Calculated properties

monoclinic Au6AgIn3 in P21/m was studied in r2SCAN meta-GGA, where its lowest zone-centre optic mode frequency (negative when imaginary) equals 18.96 1/cm.
Within PBEsol+DMFT, orthorhombic Fe6B2Ge in Immm is found to have a largest long-lived d-shell local moment in the paramagnetic state of 1.089 Bohr magnetons and a largest unscreened (instantaneous) d-shell local moment of 2.012 Bohr magnetons.
The (010) facet of orthorhombic MgCd2SSe2 in Immm (11.0 Å thick film) was studied in DFT (PBEsol), where its γ_surf equals 0.34 J/m².
Within mTASK, the (001) facet of monoclinic Y3Pt2Ga4 in C2/m (15.4 Å thick film) is found to have a workfunction of 3.49 eV.
tetragonal Y5RuAg4 in P4/mmm was studied in HSE06 hybrid DFT (remark: doubtful: it includes the strain energy of another functional's geometry), where its enthalpy of formation equals -0.38 eV per atom.
Au substituting for Ga in alpha-Ga2O3 in R-3c (1 in 16) was studied in DFT (PBEsol), where its substitutional energy equals 6.62 eV.
Within r2SCAN meta-GGA, a neutral vacant F site (site 2 of 2) in trigonal KBaVF6 in P3m1 (27-atom cell, chemical potentials of the pure elements) is found to have a formation enthalpy of 5.54 eV.
Sb substituting for Nb in K3ZrNb2O9 in P-3m1 (1 in 6) was studied in DFT (PBEsol), where its substitutional energy equals 4.59 eV.
The (110) facet of cubic Mg2C in Fm-3m (15.3 Å thick film) was studied in PET-OMAD-S (machine-learned potential), where its γ_surf equals 1.39 J/m².
Experiment gives Al2S3 (P61) a band gap of 4.1 eV. Within r2SCAN meta-GGA, Al2S3 in R-3 is found to have a computed largest eigenvalue gap in the neighborhood of the Fermi level of 2.712 eV and a computed energy gap between occupied and unoccupied states of 2.712 eV.
Ta at the Hf position in rhombohedral HfPd4Al3 in R-3m (1 out of 4) was studied in rev-vdW-DF2, where its density of states within about 0.4 eV of the Fermi energy equals 0.464 states/eV per atom.
monoclinic ordered Zr0.5Ti0.5MoC2 in C2/m was studied in PET-OMat-S (machine-learned potential), where its enthalpy of formation equals -0.48 eV per atom.
orthorhombic Mn3Fe4Co in Pmm2 was studied in MACE-MPA-0 (machine-learned potential), where its vt (polycrystal) equals 3.049 km/s and its Debye temperature ΘD from the average sound velocity equals 458.7 K.
Within DFT (PBEsol), the (010) facet of orthorhombic LaFe2C2 in Fddd (8.5 Å thick film) is found to have a density of states within about 0.2 eV of the Fermi energy of 0.529 states/eV per atom.
The (110) facet of tetragonal Ta3Nb4Rh in P4/mmm (4.6 Å thick film) was studied in PET-OMat-S (machine-learned potential), where its γ_surf equals 2.13 J/m².
Within r²SCAN+rVV10, triclinic ordered SnSe0.25S0.75 in P1 is found to have an energy relative to the composition-weighted average of SnS and SnSe in their Cmc21 forms of 4.291 meV per atom.
Zr at the Sc position (10-fold site) in tetragonal Sc2RuZn4 in P4/nmm (1 out of 8) was studied in HSE06 hybrid DFT, where its substitutional energy equals 0.32 eV.
rhombohedral MgSnSi2O6 in R3 was studied in HSE06+D3 (remark: doubtful), where its electron band mass equals 1.35 m₀.
Within MACE-MPA-0 (machine-learned potential), the (11-20) surface of TiNb3C2P2 in P3m1 (8.1 Å film) is found to have a γ_surf of 2.15 J/m².
A neutral vacant Pd site (site 5 of 5) in tetragonal TaFePd14 in P4/mmm (32-site supercell) was studied in DFT (PBEsol), where its density of states within about 0.4 eV of the Fermi energy equals 0.995 states/eV per atom, its electron spin polarization in an energy window around EF equals -10.64 %, its net spin magnetisation per cell equals 8.423 Bohr magnetons and its largest on-site spin moment equals 3.332 Bohr magnetons.
Within mTASK, trigonal BeCdSSe in P3m1 is found to have a direction-averaged hole mass mh (harmonic mean) of 0.546 m₀.
monoclinic Cs2Al2P2S in C2/m was studied in HSE06 hybrid DFT, where its enthalpy of formation equals -0.89 eV per atom.
Within TM, a neutral Sc-on-In antisite defect in tetragonal Sc3In2Al in P4/mmm (24-site supercell) is found to have a density of states within about 0.4 eV of the Fermi energy of 0.863 states/eV per atom.
SrCaAg2 in P4/mmm was studied in r²SCAN+D3(BJ)-ATM, where its computed band gap equals 0.00 eV.